DFT results

1. lithium ferrophosphate (No. 82), FM state: HSEsol max. atomic spin moment m_s 3.622 μB [experiment: LiFePO4 (olivine, Pnma): ordered moment 3.8 μB (for Fe, neutron diffraction)]
2. CoV2BC (No. 58): DFT-PBE max. atomic spin moment m_s 0.010 μB
3. MnAg6O4 (No. 186), at the lattice parameters of Na6MnO4: DFT-r2SCAN max. atomic spin moment m_s 1.831 μB
4. Eu3Co6Al2 (Im-3m): PBE+U max. atomic spin moment m_s 6.800 μB
5. Cs2MnS2 (Ibam), -2% uniaxial strain along [001]: DFT-PBE max. atomic spin moment m_s 4.069 μB, energy relative to the unstrained structure 1.718 meV/atom, uniaxial stress σ (positive in tension) -0.816 GPa
6. Cr3VNa4O8 (No. 12): DFT-r2SCAN max. atomic spin moment m_s 2.870 μB
7. Co3VCa6O12 (No. 5): DFT-r2SCAN max. atomic spin moment m_s 2.630 μB
8. Co6Rb2O7 (No. 58): DFT-r2SCAN max. atomic spin moment m_s 2.560 μB